Calculated properties

When tetragonal Cu₈Ge (copper germanide) (space group I4/mmm) (+0.5% biaxial strain in the (001) plane) is calculated with r²SCAN, the strain normal to the (001) plane is -0.683 %.
When tetragonal LaNd₂SnO (lanthanum neodymium tin oxide) (space group P4/mmm) (+1% biaxial strain in the (001) plane) is calculated with GGA-PBEsol, the strain normal to the (001) plane is -0.592 %.
We ran r²SCAN on tetragonal intermetallic TiNi₂Pt (space group P4/mmm) (-3% biaxial strain in the (001) plane) and found that its strain normal to the (001) plane is 2.951 %.
We ran r²SCAN on alpha-TiAu (-1% biaxial strain in the (001) plane) and found that its strain normal to the (001) plane is 1.326 %.
We ran r²SCAN on tetragonal intermetallic TiCu₂Ga₅ (space group I4/mmm) (+1% biaxial strain in the (001) plane) and found that its strain normal to the (001) plane is -1.161 %.
We ran r²SCAN on tetragonal intermetallic Hf₅Zn₃ (space group P4/mmm) (-1% biaxial strain in the (001) plane) and found that its strain normal to the (001) plane is 1.439 %.
When tetragonal Pt₅CuP (platinum copper phosphide) (space group P4/mmm) (+0.75% biaxial strain in the (001) plane) is calculated with r²SCAN, the strain normal to the (001) plane is -0.833 %.
We ran HSE on tetragonal lanthanum vanadate (+2.25% biaxial strain in the (001) plane) and found that its strain normal to the (001) plane is -1.031 %.
We ran GGA-PBEsol on MnFe2Ni (space group P4/mmm) (+0.8% biaxial strain in the (001) plane) (remark: doubtful) and found that its strain normal to the (001) plane is -0.783 %.
We ran GGA-PBEsol on tetragonal intermetallic Fe₃Pt₂Pd₃ (space group P4̄m2) (+3% biaxial strain in the (001) plane) and found that its strain normal to the (001) plane is -3.908 %.
When tetragonal intermetallic Lu₃Ru₂Al (space group P4/mmm) (-1.2% biaxial strain in the (001) plane) is calculated with r²SCAN, the strain normal to the (001) plane is 1.527 %.
We ran r²SCAN on Hf8NiCo3 (space group P4/mmm) (+1.5% biaxial strain in the (001) plane) and found that its strain normal to the (001) plane is -1.942 %.
When tetragonal intermetallic Hf₆Zn₄InPb (space group I4/mmm) (+1% biaxial strain in the (001) plane) is calculated with r²SCAN, the strain normal to the (001) plane is -1.218 %.
We ran r²SCAN on tetragonal indium monoselenide (InSe) (space group I4/mmm) (-0.5% biaxial strain in the (001) plane) and found that its strain normal to the (001) plane is 0.294 %.
We ran r²SCAN on tetragonal intermetallic Nb₂MnIn (space group P4/mmm) (-1% biaxial strain in the (001) plane) and found that its strain normal to the (001) plane is 0.745 %.
We ran r²SCAN on tetragonal Ga₃Al₂As₅ (gallium aluminum arsenide) (space group I4̄m2) (+2% biaxial strain in the (001) plane) and found that its strain normal to the (001) plane is -1.837 %.
When tetragonal intermetallic ScTi₂Cr₃ (space group P4/mmm) (+3.6% biaxial strain in the (001) plane) is calculated with GGA-PBEsol (remark: doubtful), the strain normal to the (001) plane is -2.423 %.
We ran r²SCAN on tetragonal Fr₂CuCl₅ (francium copper chloride) (space group P4/mmm) (-1.5% biaxial strain in the (001) plane) and found that its strain normal to the (001) plane is 1.344 %.
We ran HSE on CuPN2 (space group I-42d) (-2.4% biaxial strain in the (001) plane) and found that its strain normal to the (001) plane is 2.439 %.
We ran r²SCAN on tetragonal Ni₇AlGe₂ (nickel aluminum germanide) (space group I4/mmm) (+1.5% biaxial strain in the (001) plane) and found that its strain normal to the (001) plane is -2.035 %.
We ran HSE on tetragonal Mg₂AuInS₄ (magnesium gold indium sulfide) (space group I4̄2m) (+2% biaxial strain in the (001) plane) and found that its strain normal to the (001) plane is -2.970 %.
We ran HSE on Ti2RuNiBi2 (space group I-42d) (+1.6% biaxial strain in the (001) plane) and found that its strain normal to the (001) plane is -1.333 %.
When tetragonal intermetallic VMnAl₂ (space group P4/mmm) (+1.5% biaxial strain in the (001) plane) is calculated with GGA-PBEsol, the strain normal to the (001) plane is -2.638 %.
We ran r²SCAN on tetragonal Ga₄AlAs₅ (gallium aluminum arsenide) (space group I4̄) (+0.5% biaxial strain in the (001) plane) and found that its strain normal to the (001) plane is -0.437 %.